With r2SCAN, we obtain for Hf5ZrSi3 (space group Amm2, no. 38) a polycrystalline transverse sound velocity of 2.949 km/s and an elastic-constant Debye temperature TD of 364.8 K.
Calculations on CuAuB2S4 (space group P1, no. 1) with PET-OMat-S (machine-learned potential) yield a polycrystalline transverse sound velocity of 2.426 km/s and an elastic-constant Debye temperature TD of 311.7 K.
Calculations on Rb8Na4BiAs3 (space group Imm2, no. 44) with r2SCAN yield a polycrystalline transverse sound velocity of 1.607 km/s and an elastic-constant Debye temperature TD of 158.2 K.
Calculations on Ca2IrPtSn4 (space group Amm2) with PBEsol yield a polycrystalline transverse sound velocity of 2.062 km/s and an elastic-constant Debye temperature TD of 244.1 K.